Simulation summary

According to r²SCAN, CuGa$_2$VN$_4$ in Pc has a magnetic moment of 0.00 μB/atom.
According to r2SCAN+rVV10, IrSF in P4$_2$mc has a magnetic moment of 0.00 μB/atom.
At the r²SCAN level, Al$_5$B$_{12}$ in P6/mmm shows a magnetic moment of 0.00 μB/atom.
According to r²SCAN, Ti$_2$Pd$_2$In in P4/mbm (remark: the magnetic order is undecided) has a magnetic moment of 0.03 μB/atom.
According to r²SCAN, FeZnP$_2$ in P6$_3$/mmc has a magnetic moment of 0.00 μB/atom.
According to r2SCAN+rVV10, ordered Cs$_{0.5}$K$_{0.5}$P in P2$_1$2$_1$2$_1$ has a magnetic moment of 0.00 μB/atom.
According to r²SCAN, Zr$_6$MnRu$_3$Al$_2$O$_2$ in Imm2 has a magnetic moment of 0.00 μB/atom.
At the r²SCAN level, FeRuIr in P3m1 shows a magnetic moment of 0.00 μB/atom.